DFT results

clean InP (110) facet, neutral N atom on P's site, slab model with a 1.47 nm² lateral cell / rev-vdW-DF2//r²SCAN+rVV10 (remark: r2SCAN+rVV10 missed its lab check) / surface segregation energy referenced to layer 6, negative if favored 0.11 eV / ΔE_seg(L6→L2), negative for favourable segregation -0.15 eV / segregation energy from the sixth atomic layer to the third atomic layer, negative if favourable 0.08 eV / segregation energy to the 4th atomic layer from the 6th (negative = energetically favored) -0.02 eV
clean InP(110), neutral Bi atom on P's site, 1.47 nm² cell / r²SCAN+rVV10 (remark: this method missed its lab check) / surface segregation energy referenced to layer 6, negative if favored -1.11 eV / ΔE_seg(L6→L2), negative for favourable segregation -0.16 eV / segregation energy from the sixth atomic layer to the third atomic layer, negative if favourable -0.17 eV / segregation energy to the 4th atomic layer from the 6th (negative = energetically favored) -0.03 eV